Formula & Space group & System & Functional & Remark & Defect formation energy [eV] \\
\hline
Ba2HgAsSb & P-1 & neutral As vacancy, 30-atom cell, from the pure elements & DFT (r2SCAN) & - & 1.9 \\
Sn$_2$Ge$_3$SiN$_8$ & R3m & neutral Sn-site vacancy (VSn) (4-fold site), relative to the pure elements, supercell of 28 atoms & DFT (r2SCAN) & - & 7.7 \\
LiSbS2 & R-3 & neutral Cu interstitial, 48-atom cell, from the pure elements & PET-MAD-S 1.6 (machine-learned potential) & - & -0.1 \\
Al$_4$Ga$_2$P$_3$Sb$_3$ & Pm & neutral P interstitial ($\mathrm{P_{i}}$), relative to the pure elements, supercell of 48 atoms & TM & doubtful: it includes the strain energy of another functional's geometry & 1.9 \\